{"compound": "a shorted capacitor of wurtzite AlN (0001) between Pt(111) electrodes", "system": "8 cation planes thick, fcc Pt strained to fit the film, single domain, with 1/3 F added for each outermost cation at its top interface, at the bottom electrode", "method": "PBEsol on r²SCAN+rVV10 geometries", "remark": "the same calculation in r2SCAN+rVV10 missed its lab check; an electrode reconstructed; an interface reacted; includes any change in the interface's bonding", "electron barrier with polarization pointing away from the electrode minus that with it pointing toward the electrode [eV]": -0.07}
{"compound": "short-circuited metal-ferroelectric-metal capacitor with (001)-oriented Pca21 Hf0.5Zr0.5O2 and RuAl(110) electrodes", "system": "8 cation planes thick, ordered alloy, CsCl-type RuAl strained to fit the film, abrupt single-domain model, polarization counted from cubic fluorite, with 1 O added for each outermost cation at its top interface, at the top electrode", "method": "LDA on r²SCAN+rVV10 geometries", "remark": "the same calculation in r2SCAN+rVV10 missed its lab check; an electrode reconstructed; includes any change in the interface's bonding", "electron barrier with polarization pointing away from the electrode minus that with it pointing toward the electrode [eV]": 0.10}
{"compound": "ferroelectric Pca2_1 Hf0.5Zr0.5O2(001) film sandwiched between N-terminated MoN(0001) electrodes under short-circuit conditions", "system": "8 cation layers thick, ordered alloy, NiAs-type MoN strained to match the film, abrupt interfaces, single domain, polarization relative to cubic fluorite", "method": "r²SCAN+rVV10", "remark": "this method missed its lab check; the electrode is strained by up to 8.1%; an electrode reconstructed; includes any change in the interface's bonding", "electron barrier with polarization pointing away from the electrode minus that with it pointing toward the electrode [eV]": -0.68, "λ_eff [Å]": -0.049}
{"compound": "MFM capacitor at 0 V (ferroelectric: Pca21 Hf0.5Zr0.5O2 (111), both electrodes: Pt (111))", "system": "6 cation planes thick, ordered alloy, fcc Pt strained to fit the film, abrupt single-domain model, polarization counted from cubic fluorite, with Al in place of all the outermost cations and 1/2 O removed for each outermost cation at its top interface, at the bottom electrode", "method": "PBEsol with a finer k-mesh on r²SCAN+rVV10 geometries", "remark": "the same calculation in r2SCAN+rVV10 missed its lab check; an electrode reconstructed; includes any change in the interface's bonding", "electron barrier with polarization pointing away from the electrode minus that with it pointing toward the electrode [eV]": 0.09}
{"compound": "tetragonal PbTiO3(001) film (space group P4mm) between two short-circuited RuO2-terminated SrRuO3(001) electrodes", "system": "17 cation planes thick, ending in PbO, cubic perovskite SrRuO3 strained to fit the film, abrupt single-domain model, with Ca in place of all the outermost cations at its top interface, at the top electrode", "method": "spin-polarized r²SCAN+rVV10 on geometries relaxed without spin", "remark": "the same calculation in r2SCAN+rVV10 missed its lab check; sensitive to spin; a band edge is near the Fermi level in r2SCAN+rVV10, so carriers may spill into the film; includes any change in the interface's bonding", "electron barrier with polarization pointing away from the electrode minus that with it pointing toward the electrode [eV]": 1.45}
{"compound": "shorted FeCAP made of (001)-oriented Pca21 ZrO2 and Mo(110) electrodes", "system": "8 cation planes thick, bcc Mo strained to fit the film, abrupt single-domain model, polarization counted from cubic fluorite, with 1/2 O added and 1/2 H added for each outermost cation at its top interface, at the bottom electrode", "method": "PBEsol with a finer k-mesh on r²SCAN+rVV10 geometries", "remark": "the same calculation in r2SCAN+rVV10 missed its lab check; includes any change in the interface's bonding", "electron barrier with polarization pointing away from the electrode minus that with it pointing toward the electrode [eV]": 0.01}
{"compound": "ferroelectric Pca2_1 Hf0.5Zr0.5O2(001) film sandwiched between N-terminated TiN(111) electrodes under short-circuit conditions", "system": "8 cation planes thick, ordered alloy, rock-salt TiN strained to fit the film, abrupt single-domain model, polarization counted from cubic fluorite, with 1 O removed for each outermost cation at its top interface, at the bottom electrode", "method": "PBEsol with a finer k-mesh on r²SCAN+rVV10 geometries", "remark": "the same calculation in r2SCAN+rVV10 missed its lab check; an electrode reconstructed; includes any change in the interface's bonding", "electron barrier with polarization pointing away from the electrode minus that with it pointing toward the electrode [eV]": -2.75}
{"compound": "a shorted capacitor of wurtzite Al0.67Sc0.33N (0001) between Pd(110) electrodes", "system": "8 cation planes thick, ordered alloy with zigzag chains of the rarer cation, fcc Pd strained to fit the film, abrupt single-domain model", "method": "RPBE on r²SCAN+rVV10 geometries", "remark": "the same calculation in r2SCAN+rVV10 missed its lab check; the electrode is strained by up to 5.6%; an electrode reconstructed; includes any change in the interface's bonding", "electron barrier with polarization pointing away from the electrode minus that with it pointing toward the electrode [eV]": 0.72}
{"compound": "TiN/AlN/TiN stack in short circuit ((0001)-oriented wurtzite film, Ti-terminated (111) electrodes)", "system": "8 cation planes thick, rock-salt TiN strained to fit the film, abrupt single-domain model, with 1/3 N added for each outermost cation at its top interface, at the bottom electrode", "method": "RPBE on r²SCAN+rVV10 geometries", "remark": "the same calculation in r2SCAN+rVV10 missed its lab check; includes any change in the interface's bonding", "electron barrier with polarization pointing away from the electrode minus that with it pointing toward the electrode [eV]": -0.33}
{"compound": "wurtzite Al0.67Sc0.33N(0001) film sandwiched between two Pt(111) electrodes under short-circuit boundary conditions", "system": "8 cation planes thick, ordered alloy with zigzag chains of the rarer cation, fcc Pt strained to fit the film, abrupt single-domain model, with Sc in place of all the outermost cations at its top interface, at the bottom electrode", "method": "LDA on r²SCAN+rVV10 geometries", "remark": "the same calculation in r2SCAN+rVV10 missed its lab check; a band edge may be pinned at the Fermi level; includes any change in the interface's bonding", "electron barrier with polarization pointing away from the electrode minus that with it pointing toward the electrode [eV]": -0.12}
{"compound": "ferroelectric Pca2_1 Hf0.5Zr0.5O2(001) film sandwiched between Ta-terminated TaN(111) electrodes under short-circuit conditions", "system": "8 cation planes thick, ordered alloy, rock-salt TaN strained to fit the film, abrupt single-domain model, polarization counted from cubic fluorite, with 1/2 N added for each outermost cation at its top interface, at the top electrode", "method": "PBEsol on r²SCAN+rVV10 geometries", "remark": "the same calculation in r2SCAN+rVV10 missed its lab check; an electrode reconstructed; includes any change in the interface's bonding", "electron barrier with polarization pointing away from the electrode minus that with it pointing toward the electrode [eV]": 0.10}
{"compound": "wurtzite-structured Al0.67Sc0.33N(0001) thin film with ruthenium (0001) top and bottom electrodes shorted together", "system": "single-domain film 10 cation planes thick, atomically sharp interfaces, less abundant cation ordered in zigzag chains, hexagonal close-packed ruthenium strained to match the film", "method": "r²SCAN+rVV10", "remark": "this method missed its lab check; includes any change in the interface's bonding", "electron barrier with polarization pointing away from the electrode minus that with it pointing toward the electrode [eV]": -0.32, "λ_eff [Å]": -0.013}
{"compound": "MFM capacitor at 0 V (ferroelectric: Pca21 Hf0.5Zr0.5O2 (001), both electrodes: Si-terminated CoSi2 (001))", "system": "8 cation planes thick, ordered alloy, fluorite-type CoSi2 strained to fit the film, abrupt single-domain model, polarization counted from cubic fluorite, with 1/2 O removed and 1/2 N added for each outermost cation at its top interface, at the top electrode", "method": "r²SCAN+rVV10", "remark": "this method missed its lab check; the electrode is strained by up to 5.1%; includes any change in the interface's bonding", "electron barrier with polarization pointing away from the electrode minus that with it pointing toward the electrode [eV]": -0.50, "λ_eff [Å]": -0.039}
{"compound": "shorted capacitor of polar (Pca21) Hf0.5Zr0.5O2 (001) on Ti-ended TiN(111) and under Ta(110)", "system": "8 cation planes thick, ordered alloy, rock-salt TiN and bcc Ta strained to fit the film, abrupt single-domain model, polarization counted from cubic fluorite, at the top electrode", "method": "RPBE on r²SCAN+rVV10 geometries", "remark": "the same calculation in r2SCAN+rVV10 missed its lab check; includes any change in the interface's bonding", "electron barrier with polarization pointing away from the electrode minus that with it pointing toward the electrode [eV]": -0.61}
{"compound": "shorted FeCAP made of (111)-oriented Pca21 Hf0.5Zr0.5O2 and Ru(0001) electrodes", "system": "6 cation planes thick, ordered alloy, hcp Ru strained to fit the film, abrupt single-domain model, polarization counted from cubic fluorite, with Sc in place of all the outermost cations and 1/2 O removed for each outermost cation at its top interface, at the top electrode", "method": "PBEsol with a finer k-mesh on r²SCAN+rVV10 geometries", "remark": "the same calculation in r2SCAN+rVV10 missed its lab check; includes any change in the interface's bonding", "electron barrier with polarization pointing away from the electrode minus that with it pointing toward the electrode [eV]": 0.05}
{"compound": "short-circuited RuAl/KNbO3/RuAl (001) heterostructure with Ru-terminated RuAl and with KNbO3 in the tetragonal P4mm phase", "system": "16 cation planes thick, ending in NbO2 below and KO above, CsCl-type RuAl strained to fit the film, abrupt single-domain model, at the top electrode", "method": "RPBE on r²SCAN+rVV10 geometries", "remark": "the same calculation in r2SCAN+rVV10 missed its lab check; the electrode is strained by up to 5.8%; sensitive to the k-mesh; carriers spilled into the film in r2SCAN+rVV10, so barriers and fields reflect a pinned band edge, not the interface; includes any change in the interface's bonding", "electron barrier with polarization pointing away from the electrode minus that with it pointing toward the electrode [eV]": 0.38}
{"compound": "a shorted capacitor of wurtzite Zn0.67Mg0.33O (0001) between Hf-ended HfN(111) electrodes", "system": "8 cation planes thick, ordered alloy with zigzag chains of the rarer cation, rock-salt HfN strained to fit the film, single domain", "method": "LDA on r²SCAN+rVV10 geometries", "remark": "the same calculation in r2SCAN+rVV10 missed its lab check; an interface reacted; carriers spilled into the film in r2SCAN+rVV10, so barriers and fields reflect a pinned band edge, not the interface; includes any change in the interface's bonding", "electron barrier with polarization pointing away from the electrode minus that with it pointing toward the electrode [eV]": 0.70}
{"compound": "ferroelectric Pca2_1 Hf0.5Zr0.5O2(001) film sandwiched between O-terminated RuO2(100) electrodes under short-circuit conditions", "system": "8 cation planes thick, ordered alloy, rutile RuO2 strained to fit the film, abrupt single-domain model, polarization counted from cubic fluorite, with 1/2 O added for each outermost cation at its top interface, at the top electrode", "method": "PBEsol on r²SCAN+rVV10 geometries", "remark": "the same calculation in r2SCAN+rVV10 missed its lab check; sensitive to spin; includes any change in the interface's bonding", "electron barrier with polarization pointing away from the electrode minus that with it pointing toward the electrode [eV]": 0.00}
{"compound": "(0001)-oriented wurtzite-type Al0.86B0.14N between N-terminated MoN(0001) electrodes at zero bias", "system": "thickness 8 cation layers, zigzag-chain ordering of the minority cation, MoN in the NiAs structure strained to the film's in-plane lattice, single domain, abrupt interfaces", "method": "RPBE on r²SCAN+rVV10 geometries", "remark": "the same calculation in r2SCAN+rVV10 missed its lab check; the electrode is strained by up to 6.4%; an electrode reconstructed; sensitive to spin; includes any change in the interface's bonding", "electron barrier with polarization pointing away from the electrode minus that with it pointing toward the electrode [eV]": 1.39}
{"compound": "a shorted capacitor of polar (Pca21) Hf0.5Zr0.5O2 (001) between Au(110) electrodes", "system": "8 cation planes thick, ordered alloy, fcc Au strained to fit the film, abrupt single-domain model, polarization counted from cubic fluorite", "method": "LDA on r²SCAN+rVV10 geometries", "remark": "the same calculation in r2SCAN+rVV10 missed its lab check; the electrode is strained by up to 6.0%; an electrode reconstructed; includes any change in the interface's bonding", "electron barrier with polarization pointing away from the electrode minus that with it pointing toward the electrode [eV]": -0.06}